Simulation summary

Rb2Eu2BiSb (rubidium europium bismuth antimonide) (P4mm, no. 99) | r²SCAN with spin–orbit coupling | orbital moment of Bi for c-axis magnetisation 0.013 μ_B | orbital moment of Sb for c-axis magnetisation 0.005 μ_B | Eu orbital moment for magnetization along the a axis -0.053 μ_B | Bi orbital moment for magnetization along the a axis 0.015 μ_B | Sb orbital moment for magnetization along the a axis 0.005 μ_B
Ti3Ta2Co2 (C2/m) | r²SCAN with spin–orbit coupling | mL(Ta) with the spin axis along [1 0 0.80] 0.004 μ_B | mL(Co) with the spin axis along [1 0 0.80] 0.029 μ_B | mL(Ta) with the spin axis along [−0.18 0 1] 0.002 μ_B | mL(Co) with the spin axis along [−0.18 0 1] 0.028 μ_B
V-Rh-Pd compound VRhPd2 (Pmmn, no. 59) | r²SCAN with spin–orbit coupling | orbital moment of Rh for c-axis magnetisation 0.023 μ_B | Rh orbital moment for magnetization along the a axis 0.030 μ_B
Ni-Ru-Pt compound Ni6RuPt5 (Immm, no. 71) | r²SCAN with spin–orbit coupling | m_orb(Ru) for M ∥ b 0.102 μ_B | orbital moment of Ru for c-axis magnetisation 0.063 μ_B